DFT results

r²SCAN predicts that Sc3Ni2Ge4 (space group No. 12) has an average Bader volume per Sc atom of 11.4 Å³, an average Bader volume per Ni atom of 14.1 Å³ and an average Bader volume per Ge atom of 21.6 Å³.
r²SCAN predicts that Sr2CuRhO6 (space group No. 87) has a plasma frequency ωp of 2.00 eV, a root mean square (RMS) electron velocity on the Fermi surface of 3.05 ×10⁵ m/s, a ρλ of 43.4 ×10⁻¹⁶ Ω m², a lowest free-carrier plasma energy of 1.71 eV, a ħω_p (max) of 2.47 eV and a ρλ product along the best axis of 33.4 ×10⁻¹⁶ Ω m².
r2SCAN+SOC gives Sr2CaAs2 (space group No. 164) a spin splitting of the valence band of 0.00 meV, a valence-band spin-splitting constant of 0.00 eV Å, a conduction band spin-splitting energy of 0.00 meV and a CB spin-splitting coefficient α of 0.00 eV Å.
r²SCAN gives Cr2Ni6Ir (space group No. 69) an average partial charge on chromium by Bader partitioning of 0.82 e, an average partial charge on nickel by Bader partitioning of -0.14 e and an average partial charge on iridium by Bader partitioning of -0.82 e.
r²SCAN predicts that Sc3Ge7 (space group No. 65) has a plasma frequency ωp of 4.60 eV, a root mean square (RMS) electron velocity on the Fermi surface of 6.87 ×10⁵ m/s, a ρλ of 17.3 ×10⁻¹⁶ Ω m², a lowest free-carrier plasma energy of 3.13 eV, a ħω_p (max) of 5.46 eV and a ρλ product along the best axis of 12.9 ×10⁻¹⁶ Ω m².
r²SCAN gives CaLa3Mg (space group C2/m) a net spin moment of 0.00 μB per atom.
HSE gives C12H12Br2N2Zn (space group No. 2) a calculated E_gap of 4.62 eV.
r2SCAN shifted to the HSE06 gap gives TlCu(SeO4)2 (space group R-3) a n(E ⊥ c) at 589 nm of 2.34 and a refractive index n in the crystallographic c direction at λ = 589 nm of 2.42.
r²SCAN predicts that La2Pd6GaSi (space group Pmmn) has a small-sphere absorption in water over the 400–700 nm range of 20 μm²/μm³ and a small-sphere absorption in water over the 700–1350 nm range of 5.6 μm²/μm³.
r2SCAN+SOC predicts that P2Te2O9 (space group No. 9) has a spin splitting of the valence band of 0.00 meV and a conduction band spin-splitting energy of 30 meV.
r2SCAN+rVV10 gives Cs2NaAlBi2 (space group No. 72) an average Bader volume per Cs atom of 43.5 Å³, an average Bader volume per Na atom of 11.0 Å³, an average Bader volume per Al atom of 14.6 Å³ and an average Bader volume per Bi atom of 58.7 Å³.
r²SCAN predicts that La6RuSn2 (space group No. 189) has an electronic DOS at the Fermi energy of 1.11 per eV per atom.